Calculated properties

crystal & symmetry & system & theory & remark & result \\
\hline
α-cristobalite SiO$_2$(101) with a single-silanol density of 4.9 nm⁻² & - & band of the antisymmetric Mo-Cl stretch of Cl bonded to Mo (the higher in wavenumber of 2 such; one mode per cell) at the reacting site before the step O-MoCl4* + AlEt3 → O-MoEtCl3* + AlEt2Cl (earlier: MoCl5 binds at O-H and loses Cl as HCl), cell area 1.6 nm² & DFT (PBEsol) & - & average length of the bonds undergoing the stretching vibration 2.236 Å \\
GaEt3 adsorbed on bare monoclinic HfO2(001) & - & coverage 0.95 × 10¹⁴ cm⁻², molecular state & r2SCAN+rVV10 & not checked against measurements; the surface is metastable, as it has a lower form & binding energy to the surface (negative if bound) -1.96 eV \\
gaseous SiHClFSiF3 & - & - & ωB97X-D3(BJ) & - & dipole moment 1.42 D \\
amorphous InGaZnO4 (cooled at 3 K/ps) & - & O atom (neighbours Ga at 1.90 Å (which has 4 O), Ga at 2.02 Å (5 O), In at 2.03 Å (4 O), Zn at 2.36 Å (5 O)), defect-free, quenched sample 5, 1 eV broadening, energy scale calibrated to ZnO's measured peak & LAK with a full core hole on r2SCAN geometries & such values missed their lab check; a learned potential made the glass & E$_{onset}$ (O K-edge, σ = 0.25 Mb) 531.20 eV; O K-edge XAS centroid (528–548 eV) 538.65 eV; position of the 1st of 2 absorption peaks at the O K edge 535.5 eV; O K-edge photoabsorption peak location (no. 2 of 2) 542.9 eV \\
4H-SiC & P6$_3$mc, hexagonal & C-on-Si antisite next to a vanadium dopant on a Si site, 4H polytype, charge -1, C1 symmetry, local vibrational mode: the 5th highest of 5 found about its light atoms, mostly of atoms other than the defect's C, in a phonon gap & DFT (r2SCAN) & its lab check passed, but had no case like this; the defect has a further local mode, which wasn't calculated & harm. freq. 665 1/cm; harmonic frequency with ¹³C substituted for ¹²C at the defect C atom 663 1/cm \\
As-doped 2H-MoTe$_2$ (P63/mmc) with 1.56% of Te sites substituted (4.1×10²⁰ cm⁻³) & - & periodically doped bulk layered solid, neutral dopants, cell held at the pristine r2SCAN+rVV10 size and shape, no spin-orbit interaction & TASK on r2SCAN+rVV10 geometries & not checked against measurements & energy of the K conduction valley above the CBM, undoped host 0.027 eV; change upon doping in the energy offset of the K conduction valley from the CBM -0.020 eV; E$_{VBM}$ − E$_v$(K) in the undoped host 0.038 eV; change upon doping in how far the K valence valley lies below the VBM 0.057 eV \\
zinc blende SiGe & F$\bar{4}$3m, cubic & Fe dopant on a Si site (FeSi), an ordered alloy, charge 0, spin 2, about C3v symmetry, nucleus: Ge with 3 Si at 2.38 to 2.41 Å and 1 Fe at 2.43 Å, 2.43 Å from the atom with the most spin, mean of 3 alike & r2SCAN on HSE06 geometries & a mean over unlike nuclei or directions; the isotropic part lacks core polarization & isotropic ⁷³Ge hyperfine constant -5.82 MHz; ⁷³Ge anisotropic hf coupling A$_{aniso}$ (A∥ = A$_{iso}$ + 2A_aniso) -1.07 MHz \\
single Ni_ad on Si(111) with all top-layer Si atoms singly F-terminated & - & - & rev-vdW-DF2 & the same calculation in r2SCAN+rVV10 missed its lab check on metal adatoms; it lies within the top layers, so is no ordinary adatom; the program warned about an electronic state; an idealized termination & adatom adsorption energy, E$_{ads}$ = E(slab+atom) − E(slab) − E(atom) -4.086 eV \\
wurtzite ZnO & - & N dopant on an O site next to H at an interstitial site (N$_{\mathrm{O}}$–H$_{\mathrm{i}}$), spin state with total moment 1 μB for defect charge +3 and 0 μB for defect charge +2 & HISS + one-dimensional multiphonon theory with HSE06 coupling & one charge is never the lowest (negative U); the pair isn't bound at some charges; from an extrapolated curve; other routes probably dominate; such values missed their lab check badly, and real capture can be far faster & σ$_n$(T = 300 K) for direct multiphonon capture of an electron at a defect of charge +3 4.6e-20 cm² \\
Ir & Fm$\bar{3}$m, cubic & solute Ru on the (111) surface, Ru adatom attached to the close-packed B-type step (triangular microfacet) of unreconstructed vicinal (332), terrace width 12.5 Å, one Ru per 8.1 Å of step & RPBE on rescaled PBEsol geometries & - & local magnetic moment on Ru 1.4 μ_B \\
non-crystalline TeO$_2$ & - & reaction Te-O + H2O → Te-OH + H-O of one molecule with one Te-O bond, after reaction, site: 1.88 Å Te–O bond selected for low product energy, Te coordinated by 3 O, leaving O by 2 Te, angle to the bond 129° & r2SCAN+rVV10 & a learned potential made the glass; the molecule splits at another bond first; the attacked bond doesn't fully break & separation between the Te under attack and the departing O 2.00 Å; Te–O distance (attacked atom to the molecule's O) 1.98 Å; distance of the transferred hydrogen atom from the molecule's oxygen atom 2.31 Å; r(leaving O···transferred H) 0.98 Å \\
thermal ALD of MoSi2 on Si-terminated tetragonal MoSi2(112) from Mo(N(CH3)2)4, then Si2Cl6, then H2 & - & doses: 10 Pa for 2 s then 100 Pa for 10 s then 100 Pa for 10 s, with 5 s purges & a mean-field microkinetic model on r2SCAN+rVV10//rev-vdW-DF2 (worse than guessing on published processes) & this model missed its lab check; growth from the precursor alone may be false; the model has no sink for the precursor's carbon, so any that stays limits growth; self-limited growth, off the film's composition & net number of Mo atoms deposited per unit area per cycle at 200 °C 0.97 atoms/nm² \\